DFT (PBEsol) gives substitutional Sn on the Nb site (Sn_Nb) in trigonal NbS (P-3m1) (1 of 18 replaced) an average DOS within approximately ±0.4 eV of the Fermi level of 0.580 states/eV per atom.
r2SCAN+SOC gives neutral antisite Ag on the Hf sublattice (Ag_Hf) in tetragonal HfPt6Ag (P4/mmm) (calculated in a cell of 32 atoms) an average DOS within approximately ±0.4 eV of the Fermi level of 0.812 states/eV per atom.
optB86b-vdW predicts that trigonal Hf4ZrSe5Te5 (P3m1) has an average DOS within approximately ±0.4 eV of the Fermi level of 0.257 states/eV per atom.
HSE06+D3(BJ) gives Ce substituting for Zr in ZrTiSe4 (P2/m) (1 in 4) an average DOS within approximately ±0.4 eV of the Fermi level of 0.030 states/eV per atom.
HSE06 hybrid DFT gives substitutional Pt on the Rh site (Pt_Rh) (next to 3 Ge and 8 Zn) in hexagonal Rh2Zn4GeSi (P-6m2) (1 of 8 replaced) an average DOS within approximately ±0.4 eV of the Fermi level of 0.142 states/eV per atom.
HSE06 hybrid DFT predicts that cubic Yb3PbO (Pm-3m) has an average DOS within approximately ±0.4 eV of the Fermi level of 0.043 states/eV per atom.
rev-vdW-DF2 predicts that a neutral Pt vacancy (V_Pt) (next to 6 Al and 3 Hf) in trigonal HfPtAl (P31m) (calculated in a cell of 27 atoms) has an average DOS within approximately ±0.4 eV of the Fermi level of 0.488 states/eV per atom.
r2SCAN meta-GGA gives a neutral Ca vacancy (V_Ca) in tetragonal Ca2AgIn5 (I4/mmm) (calculated in a cell of 32 atoms) an average DOS within approximately ±0.4 eV of the Fermi level of 0.455 states/eV per atom.